Calculated properties

crystal	symmetry	system	functional	remark	calculated largest Eg near the Fermi energy [eV]	calculated gap between the highest occupied and lowest unoccupied levels [eV]
Be2ZnTe3	Cc, no. 9	-	MS1	-	2.342	2.342
Bi2STeCl2	P3m1, no. 156	oxygen substitutional on chlorine (site 1 of 2), 1/8 substitution	r2SCAN meta-GGA	doubtful: the moment doesn't fit the electron count, so bands are partly filled on this k-mesh	0.669	0.000